Q: What does r2SCAN meta-GGA give for an N vacancy near the interface of SiO2 on Si3N4 (model 2) (2.2 Å into the amorphous Si3N4 from interface 2, at a site bonded to 3 Si) (remark: one site in one model; the same calculation in HSE06 missed its lab check)?
A: The Fermi level above the amorphous Si3N4 VBM at which charge states +1 and -1 have equal formation energy is 2.19 eV.